Q: What does DFT (r2SCAN) give for Rh<sub>2</sub>MnIn (space group No. 123) (moments aligned in the same direction)?
A: The largest spin moment on one atom is 3.905 μB.

Task: estimate the hybrid DFT (HSE06) result for MgZnSeTe (space group No. 160).
Answer: formation energy -0.90 eV per atom

Task: estimate the MACE-MPA-0 (machine-learned potential) result for AgCu2AlTe4 (space group I-42m).
Answer: volume 28.6 Å³ per atom

Q: What does DFT-PBEsol give for RbMoO<sub>3</sub>Cl (space group No. 11) (remark: doubtful: it relaxed to a cell whose proportions differ from the given one's by over 8%)?
A: The calculated smallest direct gap is 0.510 eV.

Task: estimate the hybrid DFT (HSE06) result for Zr<sub>2</sub>Ni<sub>4</sub>ZnAl (space group No. 164) (remark: without LO-TO splitting).
Answer: highest zone-center phonon frequency 348 cm⁻¹

Q: What does PET-OMat-S+D3(BJ) (machine-learned potential) give for Ga<sub>6</sub>AlBN<sub>4</sub>As<sub>4</sub> (space group No. 1) ((001) in-plane biaxial strain of -1.5%)?
A: The energy relative to the unstrained cell is 4.277 meV/atom and the mean in-plane stress, positive in tension is -3.063 GPa.

Q: What does DFT (r2SCAN) give for Ba4AgYO6 (space group Cmcm) (at 20 GPa)?
A: The volume is 15.7 Å³ per atom.

Task: estimate the hybrid DFT (HSE06) result for Cu2CdGeTe4 (space group I-42m).
Answer: calculated band gap 0.68 eV

Q: What does DFT-PBEsol give for WMo<sub>2</sub>Pt (space group No. 38)?
A: The volume is 15.2 Å³ per atom.

Q: What does DFT-PBEsol give for LiScTe2 (space group Imm2)?
A: The volume is 24.7 Å³ per atom.

Q: What does hybrid DFT (HSE06) give for Sc<sub>4</sub>CSeS<sub>2</sub> (space group No. 2) ((001)-plane biaxial strain: +2.4%, cell clamped out of plane)?
A: The density of states within about 0.4 eV of the Fermi level is 0.267 states/eV per atom, the energy relative to the unstrained cell is 15.46 meV/atom and the mean in-plane stress, positive in tension is 5.745 GPa.

Q: What does DFT-PBEsol give for orthorhombic CaZrO<sub>3</sub>?
A: The elastic Debye temperature is 623.3 K.

Q: What does DFT (r2SCAN) give for TiNbC2 (space group P4/mmm)?
A: The density of states within about 0.2 eV of the Fermi level is 0.306 states/eV per atom and the mean Fermi velocity is 6.748 10⁵ m/s.

Q: What does DFT-PBEsol give for Lu<sub>5</sub>Ru<sub>4</sub>In (space group No. 123)?
A: The elastic constant C33 is 132.2 GPa, the elastic constant C44 is 52.53 GPa, the Poisson's ratio (Hill average) is 0.299, the longitudinal speed of sound in a polycrystal is 3.826 km/s, the transverse speed of sound in a polycrystal is 2.048 km/s and the elastic Debye temperature is 255.0 K.

Task: estimate the hybrid DFT (HSE06) result for CoMn<sub>3</sub> (space group No. 129) (remark: doubtful: the cell isn't fully relaxed).
Answer: net magnetic moment 3.70 μB per atom

Task: estimate the DFT (r2SCAN) result for SnGeSeTe (space group No. 160) ((10-10) in-plane biaxial strain of +1%).
Answer: calculated band gap 0.42 eV

Q: What does MACE-MPA-0 (machine-learned potential) give for K2H4CoS2O10 (space group P-1)?
A: The bulk modulus is 28 GPa.

Task: estimate the DFT-PBEsol result for Ir<sub>2</sub>Co<sub>3</sub>Ag (space group No. 156).
Answer: lattice constant a 2.651 Å, lattice constant c 12.75 Å, density 14.32 g/cm³ and mean distance to the nearest neighbour 2.523 Å

Task: estimate the DFT (r2SCAN) result for Ba<sub>5</sub>As<sub>2</sub>OSe (space group No. 123).
Answer: volume 34.7 Å³ per atom

Task: estimate the DFT (r2SCAN) result for Sc<sub>2</sub>YS (space group No. 166).
Answer: elastic constant C13 31.22 GPa, elastic constant C33 135.3 GPa, elastic constant C44 17.35 GPa, Poisson's ratio (Hill average) 0.307, longitudinal speed of sound in a polycrystal 5.153 km/s and transverse speed of sound in a polycrystal 2.719 km/s

Q: What does DFT-PBEsol give for TeO<sub>2</sub> (space group No. 46)?
A: The calculated band gap is 2.50 eV.
Experiment gives TeO2 (amorphous) an optical gap of 3.79 eV (bulk glass).

Q: What does vdW-DF give for LaZr2Pd2 (space group I4/mmm) (remark: doubtful: it includes the strain energy of another functional's geometry)?
A: The formation energy is -0.48 eV per atom.

Task: estimate the HSE06@PBE result for Hg2SO4 (space group P2/c).
Answer: calculated band gap 3.04 eV

Task: estimate the DFT-PBEsol result for Co<sub>8</sub>InSiAl<sub>6</sub> (space group No. 69) (spins antiparallel between neighbouring (010) planes).
Answer: density 6.956 g/cm³ and mean distance to the nearest neighbour 2.436 Å